Calculated properties

1. ZrCp(NMe2)3 adsorbed on fluorinated anatase TiO2(101), with 5.2 terminal F and 5.2 bridging F per nm², intact molecule, surface coverage 0.86 nm^-2: r2SCAN+rVV10 (remark: the gap nearly closes, so it's sensitive to the cell and method) net Bader charge of the adsorbate 0.96 e, adsorbate-induced shift of the vacuum level -2.59 eV, adsorbate spin magnetic moment from Hirshfeld partitioning (absolute value) 0.97 μB
2. baddeleyite (zirconium oxide), Ta$_{Zr}$-Cl$_{O}$ associate, charge -1, spin 1/2, on the O site with 3 Zr at a mean 2.09 Å, about C1 symmetry, nucleus: Zr with 7 O at 2.07 to 2.30 Å, 3.39 Å from the atom with the most spin: r2SCAN on HSE06 geometries (remark: hardly checked against measurements for such a metal; this charge is never the stable one; the isotropic part lacks core polarization; in a test radical the isotropic part was over 25% off the all-electron value) anisotropic component (A∥ − A$_{iso}$)/2 of the ⁹¹Zr hyperfine tensor 0.61 MHz
3. molecular N$_{2}$ trapped interstitially in an amorphous In/Ga/Zn oxide, In:Ga:Zn = 2:3:1: DD-PBE0 (remark: a learned potential made the glass; not checked against measurements; a lower hop is often missed; one hop doesn't show how mobile it is) σ(min. single-hop E$_{a}$) over void-adjacent sites (N$_{2}$ migration, q = 0) 0.73 eV
4. bare Ir(111), ordered monolayer of the thiol C6H6S (R-SH → RS* + ½ H2, R = phenyl), 3.93 molecules per nm², 2 per cell: rev-vdW-DF2 (remark: this kind of calculation missed its lab check; such tilts were far too large) mean polar angle of the tail axes w.r.t. the surface normal 37 deg
5. amorphous In-Ga-Zn oxide (In:Ga:Zn = 5:1:6), In atom (with a share of the trapped electrons; neighbours O at 2.10, 2.10 and 2.19 Å; nearest metal In at 3.02 Å; 1.81 Å from the defect) at an O vacancy (charge 0; the missing O was bonded to 2 In and 2 Zn; nearest metals In at 1.8 Å, In at 1.9 Å, Zn at 2.0 Å, Zn at 2.6 Å and Ga at 3.7 Å): r2SCAN (remark: a learned potential made the glass) excess s-electron population in the atomic sphere over that of the same atom in the absence of the defect 0.14
6. theta-aluminium oxide, S$_{i}$ center, in the lowest-energy configuration along its migration path: HSE06 (remark: not checked against measurements) lowest eigenvalue of the elastic dipole tensor in charge state -2, with the Fermi level at the VBM (positive for lattice expansion) 2.9 eV, P$_{2}$ (principal elastic dipole components ordered P$_{1}$ ≤ P$_{2}$ ≤ P$_{3}$, positive = expansive), q = -2, E$_{F}$ = E$_{VBM}$ 30.5 eV, maximum principal elastic dipole, charge -2, E$_{F}$ − E$_{VBM}$ = 0 (positive for expansion) 44.5 eV
7. BiSbTe$_{3}$ (space group #10), Ti$_{i}$ center, ordered phase of the alloy: r2SCAN+rVV10 (remark: the spin is unsure; a lower state may be missing) unpaired-electron count n$_{unp}$ at a net charge of +3 1, unpaired-electron count n$_{unp}$ at a net charge of 0 2, local magnetic moment on the Ti atom in charge state +3, within its PAW sphere 0.91 μB, local magnetic moment on the Ti atom in charge state 0, within its PAW sphere 1.22 μB
8. α-cristobalite SiO$_{2}$(101) with 4.9 × 10¹⁴ F atoms/cm², one impact of a neutral 50 eV Ar atom, normal incidence, impact parameter 0.67 Å to F (0.9 Å above the top) and 1.21 Å to Si (0.6 Å below the top), slab at 0 K: r2SCAN molecular dynamics (remark: not checked against measurements; one trajectory, not a mean) Ar kinetic energy after reflection 2.75 eV, scattered Ar energy normalized to its incident energy 5.5 %, θ$_{out}$ of reflected Ar w.r.t. the surface normal 10 deg, scattering angle θ of reflected argon (from the direction of incidence) 170 deg
9. aqueous HO$_{2}$⁻ oxidation of the corner SiF-Si bond on an H-terminated Si10 cage representing Si(111), 3 additional explicit water molecules, 1 M etchant, stepwise oxidation: LC-ωPBE-D3(BJ)/SMD//B3LYP-D4 (remark: this method missed its lab check) Δ‡G at 25 °C (greatest increase from the reactants or any preceding local minimum, counting those off the path) 67.3 kJ mol⁻¹, log₁₀(k$_{TST}$/s⁻¹) per bond (25 °C, [etchant] = 1 M) 1.0
10. monoclinic gallia, vanadium substituting for Ga, Ga site type: 6 × O at mean 2.00 Å, spin polarization 0 μB at q = +2 and 1 μB at q = +1, metastable minimum used for q = +2: r2SCAN (remark: the host also self-traps holes; such energies were too low in their lab check) E$_{opt}$ (vertical), hole photoionization to the valence band from charge +2 1.70 eV
11. tungsten(IV) selenide, lattice Se atom given an initial recoil energy, 2H, PKA with 3 W neighbours, 150 atoms, T = 0 K, r2SCAN+rVV10 lattice, ≈3° from one bond vector, heading into that neighbour, 3° from the closest bond vector, θ$_{c}$ = 46°, passing 0.1 Å from the W atom 2.5 Å ahead, one run with E$_{PKA}$ = 35.7 eV: r2SCAN molecular dynamics recoil atom kinetic energy after 63.45 fs 6.27 eV, recoil atom kinetic energy after 93.94 fs 2.69 eV, recoil atom kinetic energy after 137.82 fs 0.37 eV, recoil atom kinetic energy after 208.29 fs 1.14 eV, recoil atom kinetic energy after 310.75 fs 0.64 eV, recoil atom kinetic energy after 465.52 fs 0.81 eV
12. amorphous indium gallium zinc oxide with an atomic ratio of In:Ga:Zn = 3:1:1, O atom (of a hydroxyl; neighbours Zn at 1.96 Å (which has 4 O), Zn at 2.06 Å (4 O), In at 2.22 Å (6 O); H at 0.984 Å; 0.98 Å from the defect) at interstitial H (charge +1; as a hydroxyl; nearest metals Zn at 2.4 Å, Zn at 2.4 Å, In at 2.7 Å, In at 2.9 Å and Ga at 3.0 Å): LAK on r2SCAN geometries (remark: such values missed their lab check; a learned potential made the glass) ¹⁷O quadrupolar coupling constant C_Q -5.18 MHz, electric field gradient asymmetry parameter 0.31
13. gas-phase ligand-exchange reaction GeCl$_{3}$CH$_{2}$CH$_{3}$ + Zn(C$_{2}$H$_{5}$)$_{2}$ → GeCl$_{2}$(CH$_{2}$CH$_{3}$)$_{2}$ + Zn(C$_{2}$H$_{5}$)Cl: PBE0-D3(BJ)//ωB97X-D3(BJ) (remark: not checked against measurements) ΔH$_{r}$(T = 298 K) -101.3 kJ mol⁻¹
14. amorphous indium gallium zinc oxide with an atomic ratio of In:Ga:Zn = 1:3:6, Zn atom (bonded to 4 O; 3.59 Å from the defect) at an O vacancy holding one H (charge -1; as H on metal; the missing O was bonded to 1 Ga and 2 Zn; nearest metals Ga at 1.8 Å, Zn at 1.9 Å, Zn at 2.5 Å, Ga at 2.9 Å and Zn at 3.4 Å): HSE06 on r2SCAN geometries (remark: such values missed their lab check; a learned potential made the glass; it may ionize in a larger cell; metals trap two of the electrons, and in HSE06 such forms are almost never as stable as charge +1) ⁶⁷Zn C_Q -18.0 MHz
15. Si-N bond breaking by H2O (NH$_{3}$-assisted, aqueous, Si3N4 cluster model Si(NH$_{2}$)F$_{2}$-NHSiH$_{3}$), plus 3 explicit H2O, etchant conc. 1 M, proceeding associatively: PBE0-D3(BJ)/SMD//B3LYP-D4 (remark: this method missed its lab check) free energy of adduct intermediate IM3 with respect to the isolated reactants at 25 °C 2.3 kJ mol⁻¹, free energy of the adduct INT4 relative to the isolated reactants at 25 °C -2.6 kJ mol⁻¹, relative Gibbs energy of intermediate 5 (adduct, 25 °C, separated reactants = 0) -25.2 kJ mol⁻¹, G(TS6, Si-N breaking) − G(separated reactants) at 25 °C -7.7 kJ mol⁻¹, product-complex free energy at 25 °C, referenced to the free reactants -45.6 kJ mol⁻¹
16. titanium interfacial diffusion at the coincidence-lattice interface of Mo(110) against Si$_{3}$N$_{4}$(0001) in its β phase, 15:2 coincidence cell, rotation angle 19.5°, Si$_{3}$N$_{4}$ strained by 3.6% and 1.5%: r2SCAN (remark: this method missed its lab check; an idealized interface) Arrhenius activation energy for diffusion along [$\bar{1}$11], including any point-defect formation term 4.03 eV, Arrhenius activation energy for diffusion along [1$\bar{1}$2], including any point-defect formation term 4.03 eV, activation energy difference relative to bulk diffusion, along the easiest direction -0.53 eV, lowest grain-boundary diffusion activation energy relative to bulk, including the segregation energy -1.19 eV
17. gas-phase dissociative electron attachment e⁻ + Nb(O)HEt2 → Nb(O)Et2⁻ (rearranged) + H: ωB97M-V//ωB97X-D3(BJ) (remark: not checked against measurements; a ground state's spin is unsure) thermochemical onset at 0 K 2.32 eV
18. addition channel of the gas-phase MoO$_{2}$Br$_{2}$ + HF reaction leading to MoO(OH)Br$_{2}$F: ωB97X-D3(BJ) activation entropy ΔS‡ at 298 K and 1 bar for the singlet pathway from isolated reactants -143.6 J/(mol K), zero-point vibrational energy contribution to the enthalpy of activation from separated reactants along the singlet path 0.4 kJ mol⁻¹
19. wurtzite aluminium nitride (space group #186), Ti$_{Al}$-Ge$_{Al}$ associate, charge -1, spin 1/2, about Cs symmetry, nucleus: Ti with 4 N at 1.88 to 2.20 Å and 1 Ge at 2.62 Å, part of the defect and with the most spin: DD-PBE0 on HSE06 geometries (remark: transition-metal guests' couplings missed their lab check; much of the isotropic part may be the PAW potential's error; the orbital term is left out, and may be large) ⁴⁷Ti isotropic hyperfine coupling constant 34.4 MHz
20. CF$_{3}$C(O)CHC(CF$_{2}$)OH* dissociating to CF$_{2}$C(O)CHC(CF$_{3}$)O* + H* on Al/Cu-terminated η2-CuAl(001) (b < c < a): optB88-vdW//rev-vdW-DF2 (remark: not checked against measurements) reaction energy at infinite separation of the adsorbed species -0.88 eV
21. interstitial Si near the interface of Si4O5N2 on Si(001), d = 0.3 Å into a-Si$_{4}$O$_{5}$N$_{2}$ (interface 1), coordination 1 N + 3 Si for charge +2 and 1 O + 2 Si for charge -2: TASK (remark: one site in one model; includes a wider rearrangement of the stack; the defect moves or rebonds away from this site; not converged with the cell's size; a charge may be bound only by the small cell; the same calculation in HSE06 missed its lab check) effective correlation energy U (negative for negative-U behavior), charge state 0 3.66 eV
22. third transition state in the aqueous oxidation of the Si-Si bond of SiF3-SiH3 (a cluster model of silicon) by H2O2 with NH3, 3 further explicit waters, etchant at 1 mol/L, its parts already together, multistep oxidation; at this point: Si-O forms, Si-Si breaks, O-O breaks and H transfer: ωB97M-V/SMD//B3LYP-D4 Wiberg bond index (WBI) for the Si-Si bond to the departing group 0.63, IAO-derived charge of the silicon center 1.77 e, q$_{IAO}$(leaving Si) 0.31 e
23. MoOCl$_{4}$/N(CH$_{3}$)$_{2}$-covered tetragonal MoSi$_{2}$(112) (Si-terminated, 3.2 N(CH$_{3}$)$_{2}$/nm²), slab area 1.24 × 10⁻¹⁴ cm² per cell: r2SCAN+rVV10//rev-vdW-DF2 (remark: the same calculation in rev-vdW-DF2 missed its lab check on clean surfaces) ΔE$_{ads}$ (negative for stable adsorption) -3.17 eV
24. cadmium-doped wurtzite ZnO (25% of cation sites), (0001) film, -1% biaxial strain, one Zn$_{36}$Cd$_{12}$O$_{48}$ SQS, lowest-barrier unconstrained switching path found, 48 f.u.: HSE06 on r2SCAN+rVV10 geometries (remark: not checked against measurements) polarization switching barrier 57.2 meV per formula unit
25. Se-substituted polar orthorhombic HfO$_{2}$ (Pca2_1) with Se on 1.56% of the anion sites, zero stress, Hf$_{32}$O$_{63}$Se supercell, homogeneous polarization switching via the tetragonal phase: r2SCAN+rVV10 (remark: the tetragonal structure is no minimum here, so the path may pass by others) transition-state volume per cation 33.77 Å^3, calculated energy gap (at the transition state) 3.89 eV
26. InGaZnO$_{4}$ in non-crystalline form, one N2 molecule, guest stationary in the most stable position of one cell, its centre 1.2 Å from the nearest atom of the empty glass, nearest guest–host pair N–O at 2.57 Å: r2SCAN+rVV10 (remark: a learned potential made the glass; bonds of the glass change) maximum guest harmonic frequency in the frozen-host approximation 2380 1/cm, guest harm. vib. freq. (2nd highest, glass fixed) 280 1/cm, ω$_{harm}$ of the guest (3rd highest mode, fixed host) 260 1/cm, 4th highest harmonic vibrational wavenumber of the guest in the rigid glass 250 1/cm, 5th highest harmonic vibrational wavenumber of the guest in the rigid glass 240 1/cm, 6th highest harmonic vibrational wavenumber of the guest in the rigid glass 150 1/cm
27. thermal ALD of Rh on Rh(100) from Rh(acac)(CO)2, then H2O, doses: 10 Pa for 2 s then 100 Pa for 10 s, with 5 s purges, acac: acetylacetonate: a mean-field microkinetic model on rev-vdW-DF2 (worse than guessing on published processes) (remark: this model missed its lab check; the model has no sink for the precursor's carbon, so any that stays limits growth; saturation is unsure, as dense layers rebuild the surface; self-limited growth) net areal density of Rh atoms added per cycle at 300 °C 4.0 atoms/nm², net areal density of Rh atoms added per cycle at 400 °C 4.0 atoms/nm²
28. the aqueous cleavage of the Al-N bond of Al(OH)F(H2O)-NHAl(OH)2(H2O) (a cluster model of AlN) by F⁻, 3 further explicit waters, etchant at 1 mol/L, a path on which the metal first binds the new group: B3LYP-D4/C-PCM (remark: this method missed its lab check; the metal has fewer neighbors than in many solids, so may react far more easily than its film; the metal may hold too few waters; ωB97M-V's barriers on metals are below measured ones; forms with a further bridge, which can be much lower, were left out) free-energy increase ΔG at 25 °C between the two states identified by ωB97M-V as setting the barrier 41.2 kJ mol⁻¹
29. m-HfO$_{2}$(001) on a-SiO$_{2}$, Hf atom (bonded to 6 O at 1.93 to 2.23 Å and 1 H at 2.10 Å; bonded to the added H; 1.3 Å into the monoclinic HfO2 from the interface) at interstitial H (charge -1; 0.5 Å into the amorphous SiO2 from the interface) in a stack: r2SCAN ΔSCF on HSE06 geometries (remark: atoms' shifts narrowly missed their lab check; one small model of the interface; the frozen core made Hf's shifts 21% too large in test molecules) Hf 4f binding energy shift with respect to the average peak position within the monoclinic HfO$_{2}$ without the defect -0.47 eV
30. fluorinated wurtzite-phase ZnO(10$\bar{1}$0) carrying 11.9 F/nm², F atom (in C5HF6O2; bonded to C; one of 6 alike) of reacted hexafluoroacetylacetone (enol) (split into C5HF6O2 (on Zn) and H (on O)), adsorbed at an areal density of 0.75/nm²: r2SCAN ΔSCF on r2SCAN+rVV10 geometries (remark: not checked against measurements; the surface is metastable, as it has a lower form; other products may be lower) core-level F 1s binding-energy shift relative to F bonded to C in gaseous Hhfac, a mean over 6 such atoms -0.51 eV, initial-state part of the F 1s shift (relative to F bonded to C in gaseous Hhfac, a mean over 6 such atoms) 0.51 eV, final-state (screening) part of the F 1s shift (relative to F bonded to C in gaseous Hhfac, a mean over 6 such atoms) -1.02 eV
31. M-phase (P21/c) Hf$_{0.5}$Zr$_{0.5}$O$_{2}$ (110) film with 8 layers of metal ions and vacuum on both sides, Hf and Zr ordered on alternate planes, each surface having 1 × (2 N in place of 3 O) per 38 Å²: PBEsol on r2SCAN+rVV10 geometries (remark: not checked against measurements) γ$_{surf}$ (mean of both faces, relative to the crystal and free NH3 and H2O at 0 K) 3.33 J/m², energy measured from bulk monoclinic (P21/c) and reservoirs of free NH$_{3}$ and H$_{2}$O at 0 K 991.9 meV per cation, relative energy of the parent bulk polymorph, referenced to bulk monoclinic P21/c 0.1 meV per cation, substitution energy relative to the bare film per 3 O replaced with 2 N, with NH$_{3}$ as reactant and H$_{2}$O as product (negative if favourable) 4.476 eV, magnitude of the vacuum-level offset between the two faces 0.29 eV
32. amorphous Si$_{3}$N$_{4}$ with 4.3 × 10¹⁴ F/cm² and 4.3 × 10¹⁴ NH/cm², etch step (*N)2(*NH)SiF + HCl(g) → (*N)(*NH)SiClF + *NH (HCl breaking the Si-N back bond (to *N)), at the silicon atom that originally has one 1.59 Å Si-F bond and 1.69, 1.80 and 1.84 Å Si-N bonds, losing the 1.80 Å bond, 1.16 nm² per cell: RPBE//r2SCAN+rVV10 (remark: r2SCAN+rVV10 missed its lab check on barriers; a ligand bridges two atoms, which the equation doesn't show; its edge-sharing tetrahedra may be unusually reactive; one patch of a glass that a learned potential made; one site of one small amorphous model; the surface is metastable, as it has a lower form) E$_{a}$,rev 0.42 eV